Simulation summary

Task: estimate the DFT (PBEsol) result for a two-dimensional crystal of carbon (C) (in-plane strain: +1.2%, biaxial).
Answer: vacuum work function 4.41 eV